Computed values

r2SCAN+rVV10 gives SnCl4 adsorbed on amorphous Si2N2O (1.7 NH2/nm², 3.4 OH/nm², 3.4 NH/nm²) (simulation cell cross-section 1.18 nm²) (remark: one patch of a glass that a learned potential made; the slab has a lower form) a shortest adsorbate–surface Sn–N distance (Sn of the adsorbate, N of the surface) of 2.30 angstrom, a shortest adsorbate–surface Cl–H distance (Cl of the adsorbate, H of the surface) of 2.26 angstrom, a maximum Sn-Cl bond elongation upon adsorption of 6 % and an adsorbate net charge from Bader analysis of -0.26 e.